{"formula": "ordered In0.5Ga0.25Al0.25Te", "sg": "I-42m, #121", "case": "(100) slab, 12.4 Å thick film", "xc": "N12", "remark": "doubtful: it includes the strain energy of another functional's geometry", "E_surf [J/m2]": 0.10}
{"formula": "CaAlAsO", "sg": "P63mc, #186", "case": "(11-20) slab, 7.8 Å thick film", "xc": "r²SCAN", "E_vac − E_CBM [eV]": 2.21}
{"formula": "AsSe2", "sg": "C2/m, #12", "case": "2D form, 1-layer slab", "xc": "r2SCAN+D3(BJ)", "effective mass of electrons [m0]": 0.36}
{"formula": "CoTeS", "sg": "P3m1", "xc": "rVV10", "remark": "without LO-TO splitting", "highest phonon wavenumber at q = 0 (without LO–TO splitting) [cm⁻¹]": 285}
{"formula": "CoAl11", "sg": "P-3m1", "case": "Ni substituting for Co, 1 in 4", "xc": "r²SCAN", "density of states within about 0.4 eV of the Fermi energy [states/eV per atom]": 0.402, "electron spin polarization in an energy window around E_F [%]": -6.03}
{"formula": "MnWN2", "sg": "P63/mmc", "case": "Sb substituting for W, 1 in 8", "xc": "HSE06", "remark": "doubtful: it includes the strain energy of another functional's geometry", "ΔE_sub [eV]": 8.15}
{"formula": "BaLaBi", "sg": "I4/mmm, #139", "case": "La_Ba⁰ center, periodic cell with 30 atoms", "xc": "vdW-DF", "density of states within about 0.4 eV of the Fermi energy [states/eV per atom]": 1.132}
{"formula": "SnPtSe4", "sg": "C2/m, #12", "xc": "r2SCAN+rVV10", "computed minimum direct band gap [eV]": 1.069}
{"formula": "RuPt2CuAl8", "sg": "P422", "case": "Fe substituting for Pt (next to 8 Al and 2 Cu), 1 in 8", "xc": "PBEsol", "remark": "doubtful: the cells may differ in a second way, such as a distortion that only some of them made, so their differences needn't come from the stated change", "density of states within about 0.4 eV of the Fermi energy [states/eV per atom]": 0.455}
{"formula": "K2BaThS4", "sg": "P2/m", "case": "neutral Kr interstitial, 32-atom cell, from the pure elements", "xc": "OFR2", "remark": "doubtful: it includes the strain energy of another functional's geometry", "ΔE_f [eV]": 1.58}
{"formula": "CuGe2P3", "sg": "Imm2, #44", "case": "O_i⁰ center, 30 atoms per supercell, pure elements as reference", "xc": "LDA", "remark": "doubtful: it includes the strain energy of another functional's geometry", "ΔE_f [eV]": -1.75}
{"formula": "InFeTa2O8", "sg": "Cm, #8", "xc": "r²SCAN", "density [g/cm3]": 6.723, "mean nearest-neighbour (NN) spacing [Å]": 1.929, "a-axis length [Å]": 12.94, "b [Å]": 3.872, "c [Å]": 6.820, "interaxial angle β in the conventional cell [deg]": 107.3}
{"formula": "Co2PdAl3", "sg": "P4/mmm, #123", "xc": "SevenNet-l3i5 (machine-learned potential)", "G_H [GPa]": 58.32, "VRH-averaged elastic modulus E [GPa]": 158.6, "C11 [GPa]": 252.9, "C12 [GPa]": 157.7, "C13 [GPa]": 160.9, "C33 [GPa]": 229.8}
{"formula": "Ga3B2NP4", "sg": "R3m, #160", "xc": "PBEsol", "C44 [GPa]": 72.76, "ν_H": 0.228, "H_V (empirical estimate) [GPa]": 12.02, "longitudinal sound velocity v_l (polycrystalline) [km s⁻¹]": 7.374, "polycrystalline transverse sound velocity [km s⁻¹]": 4.378, "Debye temperature derived from elastic moduli [K]": 588.7}
{"formula": "In5Ge", "sg": "Cmmm, #65", "xc": "HSE03", "density of states within about 0.2 eV of the Fermi energy [states/eV per atom]": 0.400}
{"formula": "Ag3Sn", "sg": "P63/mmc, #194", "case": "(0001) slab, 7.1 Å thick film", "xc": "PBEsol", "remark": "doubtful: the k-mesh, or the interpolation on it, may be too coarse", "work function φ [eV]": 4.55}
{"formula": "ZrIr2Pt", "sg": "P4/mmm, #123", "xc": "TM", "density of states within about 0.4 eV of the Fermi energy [states/eV per atom]": 0.531}
{"formula": "ScAlGe", "sg": "P4/nmm, #129", "case": "Sc_i⁰ center, 24 atoms per supercell, pure elements as reference", "xc": "r²SCAN", "ΔE_f [eV]": 4.64}
{"formula": "CaAu2Al", "sg": "R-3m, #166", "case": "(11-20) slab, 4.5 Å thick film", "xc": "PBEsol", "remark": "doubtful", "density of states within about 0.2 eV of the Fermi energy [states/eV per atom]": 0.317}
{"formula": "BeZn3S2Se2", "sg": "R3m", "case": "(11-20) surface, 9.5 Å film", "xc": "PBEsol", "E_vac − E_CBM [eV]": 3.51}
{"formula": "Ga5AlP2As4", "sg": "Pmm2, #25", "xc": "r²SCAN", "computed maximum gap around the Fermi energy [eV]": 1.561, "computed HOMO-LUMO gap [eV]": 1.561}
{"formula": "MgVRu2", "sg": "P4/mmm", "case": "(110) surface, 4.2 Å film", "xc": "r2SCAN+rVV10", "computed bandgap [eV]": 0.00}
{"formula": "WCl3Br", "sg": "C2/m, #12", "xc": "GW (G₀W₀@r2SCAN)", "computed HOMO-LUMO gap [eV]": 1.388}
{"formula": "InSn3", "sg": "P63/mmc, #194", "case": "(0001) slab, 8.2 Å thick film", "xc": "HSE06", "remark": "doubtful", "density of states within about 0.2 eV of the Fermi energy [states/eV per atom]": 0.578}